DFT results

At the GFN1-xTB (tight binding) level, SnSi4Ge5 in I-4 shows a C44 of 44.79 GPa, an isotropic Poisson ratio (VRH) of 0.294 and an empirical-model Hv of 5.498 GPa.
At the GW (G0W0 from PBE) level, Ga2AlInO6 in R3 shows a computed electronic band gap of 4.07 eV.
At the DFT-PBE level, CoSnO2 in R-3m shows a N(E) within ~0.4 eV of EF of 0.296 states/eV per atom.
According to HSE06@PBE, the (111) surface of K2PdCl6 in Fm-3m (17.2 Å film) has an electron affinity (EA) of 5.40 eV.